missing oxygen atom near the interface of o-Hf$_{0.5}$Zr$_{0.5}$O$_{2}$(100) on a-SiO$_{2}$, distance to interface 2 = 5.8 Å, in a-SiO$_{2}$, Si coordination number 2 by r²SCAN (remark: one site in one model; the same calculation in HSE06 missed its lab check) -> transition level above valence band of orthorhombic Hf0.5Zr0.5O2 (+2/0) 0.32 eV